Calculated properties

We ran r2SCAN on InAl<sub>3</sub>N<sub>2</sub>As<sub>2</sub> [Cm, no. 8] and found that its average of the 4 shortest interatomic distances from the N site is 2.110 Å.

We ran r2SCAN on Al<sub>5</sub>N<sub>2</sub>As<sub>3</sub> [Cm, no. 8] and found that its average of the 4 shortest interatomic distances from the N site is 1.986 Å.

We ran r2SCAN on In<sub>3</sub>AlN<sub>2</sub>As<sub>2</sub> [C2, no. 5] and found that its average of the 4 shortest interatomic distances from the N site is 2.136 Å.

We ran r2SCAN on Al<sub>3</sub>N<sub>2</sub>As [Cm, no. 8] and found that its average of the 4 shortest interatomic distances from the N site is 1.998 Å.